## Ta2Si (I4/mcm), +1% biaxial strain in the (001) plane
PBEsol results
ε_zz (z normal to the (001) plane): -0.785 %

## RuLaSi (P4/nmm), (001) plane strained biaxially by -3%
PBEsol results
ε_zz (z normal to the (001) plane): 2.904 %